manganese palladium sulfide (MnPd15S16) in C2/m by DFT-r2SCAN → compression modulus 121 GPa
half-Heusler HfCoAs, interstitial H atom by DFT-r2SCAN → H–host binding energy for a single guest atom -1.50 eV, ΔV on adding one H atom 4.5 Å^3, change in total magnetic moment of the cell on adding one H atom 0.96 μ_B
bismuth titanium fluoride (Bi6TiF22) in P-1 by DFT-r2SCAN → theoretical min. direct gap 4.05 eV
titanium boride (TiB4) in R-3m by DFT-r2SCAN → average volume per atom 8.3 Å3/atom